amorphous HfO2 surface with an F coverage of 6.7 nm⁻², ligand transfer F* + SiHCl(CH3)2 → H* + SiFCl(CH3)2, which hands H to a top Hf atom (originally bonded to 5 F and 1 O), surface area of 1.19 nm² per cell; RPBE//r2SCAN+rVV10 (remark: r2SCAN+rVV10 missed its lab check on barriers; a higher saddle may lie on the way; one patch of a glass that a learned potential made; the barrier may be largely the molecule's release from another site; the surface is metastable, as it has a lower form; this method's largest rise lies between other states); E(TS) − E(adsorbed state) 0.95 eV; transition-state energy vs. reactants at infinite separation 1.10 eV; reverse activation barrier relative to the adsorbed products -0.12 eV; effective activation energy Ea,eff (largest uphill climb from any state to a later one, desorption included) 1.22 eV
Ge(110) surface with all other surface sites capped by H, reaction SiH3CH3(g) → SiH3* + CH3* (dissociative adsorption) at two bonded surface atoms (bare Ge and bare Ge), A = 1.36 nm² per surface cell; r2SCAN+rVV10 (remark: this method missed its lab check on barriers); barrier height referenced to the adsorbed state 1.62 eV; saddle-point energy relative to the separated reactants 1.21 eV; reverse barrier 2.71 eV; energetic span of the reaction path (largest rise from any state to a later one) 1.62 eV